When InSbS3 in Pnma, No. 62 is calculated with r2SCAN+rVV10, the energy released on O2 uptake is 4.00 eV per molecule and the O2 mass uptake (step 1) is 28.8 %.

We ran r2SCAN+rVV10 on KAs2Te in Pnma (remark: the crystal is unstable) and found that its energy released on O2 uptake is 4.98 eV per molecule.

We ran r2SCAN+rVV10 on AgAuSe in Cmcm (remark: the crystal is unstable) and found that its energy released on O2 uptake is 2.40 eV per molecule.

We ran r2SCAN+rVV10 on β-gold monoselenide in C2/m, No. 12 and found that its energy released on O2 uptake is 2.08 eV per molecule and its O2 mass uptake (step 1) is 11.6 %.

When SnK2Se3 in P-1, No. 2 is calculated with r2SCAN+rVV10 (remark: the crystal is unstable), the energy released on O2 uptake is 4.37 eV per molecule.

We ran r²SCAN on RbGaS3 in P21/c (remark: the crystal is unstable) and found that its energy released on O2 uptake is 4.57 eV per molecule.

When CuInSnS4 in Imma is calculated with r²SCAN, the energy released on O2 uptake is 4.01 eV per molecule and the O2 mass uptake (step 1) is 5.5 %.

When LaTlTe4 in P4/nbm, No. 125 is calculated with r2SCAN+rVV10 (remark: the crystal is unstable), the energy released on O2 uptake is 7.64 eV per molecule.

We ran r²SCAN on MgCuSb in Pnma and found that its energy released on O2 uptake is 9.87 eV per molecule and its O2 mass uptake (step 1) is 7.6 %.

We ran r²SCAN on AuDySi in P63mc, No. 186 and found that its energy released on O2 uptake is 9.91 eV per molecule and its O2 mass uptake (step 1) is 1.5 %.

When thallium bismuth telluride in P-3m1, No. 164 is calculated with r2SCAN+rVV10, the energy released on O2 uptake is 3.61 eV per molecule and the O2 mass uptake (step 1) is 6.0 %.

We ran r2SCAN+rVV10 on Au3K3Sb2 in R-3m, No. 166 and found that its energy released on O2 uptake is 5.47 eV per molecule and its O2 mass uptake (step 1) is 3.2 %.

We ran r²SCAN on AuPS4 in C2/c, No. 15 and found that its energy released on O2 uptake is 5.08 eV per molecule and its O2 mass uptake (step 1) is 11.2 %.

When Au2HgSe2 in C2/m, No. 12 is calculated with r2SCAN+rVV10 (remark: the crystal is unstable), the energy released on O2 uptake is 2.41 eV per molecule.

We ran r2SCAN+rVV10 on rubidium indium diselenide in I4/mcm, No. 140 and found that its energy released on O2 uptake is 3.68 eV per molecule and its O2 mass uptake (step 1) is 6.7 %.

When PbTeS3 in Pnma, No. 62 is calculated with r2SCAN+rVV10 (remark: the crystal is unstable), the energy released on O2 uptake is 4.29 eV per molecule.